Computed values

When the (100) surface of AuAsO4 (space group I-4) (9.0 Å film) is calculated with r²SCAN, the surface energy σ is 0.46 J m-2.
We ran GGA-PBEsol on the point defect Cd_Co (site 1 of 2) in YCo3O6 (space group C2/m, monoclinic) (1 of 9 replaced) and found that its calculated largest Eg near the Fermi energy is 0.734 eV and its calculated highest occupied to lowest unoccupied eigenvalue gap is 0.000 eV.
When a (11-20) slab of TiNb3C2As2 (space group P3m1, trigonal) (t_film = 4.9 Å) is calculated with PET-MAD-S 1.6 (machine-learned potential), the surface energy σ is 2.37 J m-2.
When a sheet of Ta2CrS5Se (space group Cm) (1 layer) is calculated with r2SCAN+D3(BJ), the cleaving energy is 0.41 J m-2.
When a (110) slab of YScPd2 (space group Fm-3m, cubic) (t_film = 9.5 Å) is calculated with vdW-DF3-opt1, the calculated band gap is 0.00 eV.
We ran GGA-PBEsol on SrAg2S2 (space group P-3m1, trigonal) and found that its calculated largest Eg near the Fermi energy is 0.728 eV and its calculated highest occupied to lowest unoccupied eigenvalue gap is 0.728 eV.
When a (11-20) slab of MgS2 (space group R-3m, rhombohedral) (t_film = 5.9 Å) is calculated with HSE06@PBE, the calculated direct band gap is 2.392 eV.
We ran optB86b-vdW on Sc2Mn2CoAl (space group C2/m, monoclinic) and found that its net magnetic moment μ is 0.28 μ_B/atom.